[r2SCAN] ZnTe (space group #216), Zn-site Mn at the (111) ISF, charge 0: magnetic moment of Mn at the site nearest the fault plane = 4.52 μ_B, magnetic moment of the manganese atom at a site remote from the fault plane = 4.51 μ_B